First-principles data

- Ti2TaMo4 (R-3m): r²SCAN average volume per atom 16.0 Å^3/atom
- r-BN (R3m, No. 160): r2SCAN+D4 density 2.32 g/cc, decomposition energy ΔE_d (compound minus competing phases) -1247 meV atom⁻¹ [expt.: density 2.25 g/cm³ (rhombohedral)]
- Al2Ru2Ti (I4/mmm, No. 139): r²SCAN density 7.21 g/cc, decomposition energy ΔE_d (compound minus competing phases) -29 meV atom⁻¹, crystal binding energy relative to isolated atoms 5.72 eV per atom, DOS at the Fermi level 0.01 per eV per atom
- NdRe6Si2 (I4/mmm, No. 139): GGA-PBEsol average volume per atom 16.1 Å^3/atom
- La4SiTe3 (I4/mmm, No. 139): r²SCAN ρ_ph(300 K) along the best-conducting direction (r2SCAN) 26.60 μΩ cm
- LaNiPdAl5 (Imm2): phonons alone in r2SCAN, at 300 K electron λ_mfp (300 K, r2SCAN) 13.3 nm
- Li7Pd2 (P-3m1, No. 164): GGA-PBEsol intrinsic (phonon-limited) resistivity along the easy transport direction at 300 K 12.09 μΩ cm, electrical resistivity anisotropy ratio (max/min) 1.20, ρ_ph(77 K) from Ziman's resistivity formula 2.09 μΩ cm, temperature coefficient of the phonon-limited resistivity at 300 K 0.38 % per K, electron momentum relaxation time at 300 K (Drude model) 14.5 fs, unscreened plasma energy ħω_p calculated with the PBEsol functional 4.98 eV
- ISn2 (P-3m1, No. 164): r2SCAN+rVV10 average volume per atom 40.8 Å^3/atom
- CaLu2Se4 (P2/m, No. 10): r2SCAN with spin-orbit coupling valence-band-edge valley splitting calculated with r²SCAN 0.000 meV
- Br2NbS2 (P-1, No. 2): r2SCAN+rVV10 magnetic moment per atom 0.00 μB per atom
- LiS7SiY3 (P6_3, No. 173): r²SCAN formation energy -1.92 eV per atom
- CaHgSn (P6_3mc, No. 186), temperature: 300, doping: 20: a constant relaxation time in r2SCAN with spin-orbit coupling S (n-type, 10²⁰ cm⁻³, 300 K, constant τ) -42 μV/K, p-type Seebeck coefficient S (CRTA, p = 10²⁰ cm⁻³, T = 300 K) -21 μV/K
- pyrite-type O2Os: anisotropic Eliashberg theory in PBEsol superconducting critical temperature T_c (anisotropic Migdal–Eliashberg) 0.0 K
- BBe2SiZr2 (Pmmn, No. 59): r²SCAN average volume per atom 13.1 Å^3/atom
- Ga4Ir4Sr3 (I-43m, No. 217): GGA-PBEsol average volume per atom 20.9 Å^3/atom
- BCoMo (Pnma, No. 62): r²SCAN magnetic moment per atom 0.00 μB per atom